First-principles data

* BeCd₄Te₅ (I-4): r²SCAN electronic dielectric permittivity εel (r2SCAN meta-GGA) 7.49
* HgCu₂GeTeSe₃ (Cm): derived from HSE06, and from the study of doping limits (r²SCAN+rVV10, against HSE06's band edges) energy difference between the n-type and p-type doping limits 0.54 eV
* Cd₂MgSe₂S (Imm2), (100) surface plane: r²SCAN+rVV10 VBM depth below vacuum 6.36 eV
* V₂Nb₅ (I4/mmm), (102) surface plane: r²SCAN surface energy 2.39 J m⁻²
* CaBi₆O₂₀P₄ (P-1): r²SCAN+rVV10 magnetization M 0.00 μB/atom
* CuY₃Ge₂ (Pnma), (013) surface plane: r²SCAN+rVV10 surface energy 1.34 J m⁻²
* Cu₄Pd₈La (I4/mmm): r²SCAN E_f -0.35 eV atom⁻¹
* AuCu3-type Pt₃Nd: PBEsol (remark: 4f moments left out) magnetization M 0.00 μB/atom
* GaNi₂O₄ (Fd-3m): r²SCAN G-modulus 53 GPa, elastic modulus (E) 148 GPa
* Cr₂NdGe₂N (P4/mmm): r²SCAN D_calc 7.20 g/cm^3, signed distance to the hull of all other phases (positive above) 41 meV per atom, density of states at the Fermi level 0.43 per eV per atom
* Hg7Cd8PtSe8S8 (P1), no spin: r²SCAN+rVV10 D_calc 6.71 g/cm^3, atomization energy per atom 2.57 eV atom⁻¹, density of states at the Fermi level 0.01 per eV per atom
* Tl2Pd3S4 (Fmmm): r²SCAN+rVV10 calculated smallest direct band-gap energy Eg,dir 0.75 eV